First-principles data

PBE0-D3(BJ)//ωB97X-D3(BJ) run on gas-phase ion-pair formation e⁻ + GeMeF3 → GeF3⁻ + CH3⁺ + e⁻ (remark: not checked against measurements) finished: thermodynamic threshold (T = 0 K) = 9.91 eV
transition-state theory on ωB97M-V//r2SCAN+rVV10 run on hydroxylated (0001) surface of α-quartz SiO2 with 9.7 geminal silanol groups nm⁻², etch step (*O)2SiF2 + HCOOH(g) → (*O)SiF2(OCHO) + *OH (HCOOH breaking the Si-O back bond), 1.44 nm² supercell (remark: r2SCAN+rVV10 missed its lab check on barriers) finished: log10 of the rate in s⁻¹ at which a free site reacts over the barrier with the gas at 1 Torr, 25 °C = -20.6, log10 of the rate in s⁻¹ at which a free site reacts over the barrier with the gas at 1 Torr, 250 °C = -12.0, log10 of the rate in s⁻¹ at which a free site reacts over the barrier with the gas at 1 Torr, 600 °C = -7.3, log10 of the unimolecular rate constant in s⁻¹ at 25 °C, adsorbed state to transition state = -19.0, log10 of the unimolecular rate constant in s⁻¹ at 250 °C, adsorbed state to transition state = -6.0, log10 of the unimolecular rate constant in s⁻¹ at 600 °C, adsorbed state to transition state = 0.9
DFT-r2SCAN run on a-InGaZnO4 model prepared by cooling at 3 K/ps, O atom (bonded to 2 Ga and 1 Zn; 3.11 Å from the defect) at interstitial H (charge -1; as H on metal; nearest metals Zn at 1.7 Å, In at 1.8 Å, In at 2.8 Å, Ga at 3.3 Å and Zn at 3.5 Å) (remark: such values missed their lab check; a learned potential made the glass; usually not the lowest form at this charge) finished: ¹⁷O QCC (C_Q) = 4.79 MHz, quadrupolar asymmetry = 0.26
BEEF-vdW on rescaled rev-vdW-DF2 geometries run on single Br_Si defect 2.7 Å beneath the Si-terminated IrSi(011) surface, shortest axis b, longest axis c (remark: the same calculation in rev-vdW-DF2 missed its lab check on pure metals; a whole plane shifted sideways, so it may depend on the slab's size; reference state: a whole plane shifted sideways, so it may depend on the slab's size) finished: energy of segregation from the corresponding site 4.5 Å deep to this site (negative if favorable) = 0.58 eV
DFT-HSE06 run on F-substituted O site in an a-Al2O3 stack with W(110) electrodes on both sides and 6.2 more O per square nanometre, amorphous Al2O3 region, 8.6 Å away from the last atomic plane of the electrode at interface 1, bonded to 3×Al, 8.8×10¹³ cm⁻² (remark: one site in one model; a lone defect's would differ; not checked against measurements) finished: formation energy at the metal gate Fermi level, chemical potentials from F2 and O2 molecules = 0.86 eV
DFT-PBEsol run on CoAl (Pm-3m, No. 221), randomly placed Co vacancies, Co-site fraction 6%, overall site fraction 2.8/100 finished: calculated density = 6.13 g/cc, volume dilatation referred to a perfect lattice of as many sites (uncertain by no less than 0.5 percentage points) = -0.3 %
r2SCAN on r2SCAN+rVV10 geometries run on β-Si3N4(0001) surface with 6.0 NH2 and 6.0 NH groups per nm², Cl atom (bonded to Ta) of intact adsorbed TaCl5, adsorption density 0.67 nm⁻² (remark: a bond of the surface opens) finished: ground-state q_Bader(Cl) = -0.57 e, Cl Bader charge (core-hole state, incl. hole charge) = 0.07 e, ΔN_Bader of the adsorbate (core-hole state minus ground state, overestimates charge transfer) = 0.26
optB88-vdW//rev-vdW-DF2 run on dissociation of adsorbed SiHCl2 into adsorbed SiHCl and adsorbed Cl on the Ru/Si-terminated (110) surface of CsCl-type RuSi (remark: the same calculation in rev-vdW-DF2 missed its lab check) finished: activation barrier relative to the adsorbed reactant = 0.79 eV
LAK on r2SCAN geometries run on bulk Ge (Fd-3m) containing Al_Ge defects at a site fraction of 1.85% (8.1×10²⁰ cm⁻³), regularly spaced neutral dopants, constrained to the pristine r2SCAN cell, no SO coupling, CBM assigned to the L point (remark: the same calculation in HSE06 missed its lab check) finished: calculated band gap change of the undoped host at the same hole concentration in a jellium background = 0.004 eV, blue shift of the absorption edge of the undoped host at the same hole concentration in jellium = 0.663 eV, hole optical mass in the jellium-doped pure host at equal carrier density = 0.304 m_0, bare plasma energy of the undoped host with the same number of holes in jellium = 1.92 eV
DFT-HSE06 run on hexagonal La2O3 (P-3m1, No. 164), chromium on the lanthanum site, minimum-energy configuration at every charge state (remark: the supercell may bias an open shell's anisotropy; not checked against measurements) finished: biaxial strain coefficient of the formation energy ((001) plane, tensile strain positive) in charge state +1, Fermi energy at the valence-band maximum = 190 meV/%, dE_f/dε (uniaxial stress ∥ [100], tensile ε > 0, q = +1, EF = E_VBM) = 32 meV/%
r2SCAN on PBEsol geometries run on Ta (Im-3m), interstitial O at the 1/2⟨111⟩ screw dislocation, Burgers vector 1/2⟨111⟩, line along ⟨111⟩, one defect per 8.5 Å of line (remark: this method missed its lab check; may be wrong, to judge by measurements) finished: Eb to the dislocation, positive if attractive = 0.27 eV
r2SCAN-D4//ωB97X-D3(BJ) run on gas-phase reaction e + OCH2CF3 → HCHO⁺ + CF3 + 2e, parent molecule: 2,2,2-trifluoroethoxyl radical (remark: not checked against measurements) finished: thermodynamic threshold (T = 0 K) = 11.46 eV
r2SCAN+rVV10 run on clean monoclinic HfO2(-111) surface, band of the antisymmetric C-H stretch of CH3 bonded to N (the lower in wavenumber of 2 such; one mode per cell) at the reacting site after the step SiMe3(NMe2) → SiMe3* + NMe2*, 1.3 nm² surface cell (remark: not checked against measurements; the product may have lower forms) finished: out-of-plane IR intensity per cell = 13 km/mol
scalar-relativistic Hartree-Fock run on single gas-phase pair of neutral Te atoms, lowest-lying state found, classical elastic scattering, repulsive part of the interaction, vs. relative kinetic energy (remark: not checked against measurements) finished: diffusion cross section at 100 eV = 6.04 Å², diffusion cross section at 300 eV = 3.83 Å², diffusion cross section at 1000 eV = 2.17 Å², diffusion cross section at 3000 eV = 1.15 Å²
ωB97M-V//ωB97X-D3(BJ) run on I loss from SI2⁺ to give SI⁺ in the gas phase (remark: not checked against measurements) finished: ΔE of dissociation at 0 K = 1.83 eV
r2SCAN+rVV10 run on free-standing GeO2(001) thin film (rutile, P42/mnm, 16 cation layers), without adsorbed species (remark: not checked against measurements) finished: E_surf (mean of both faces) = 2.6 J/m2, formation energy from the bulk rutile polymorph (P42/mnm) = 388.7 meV per cation, abs(E_vac(top face) − E_vac(bottom face)) = 0.00 eV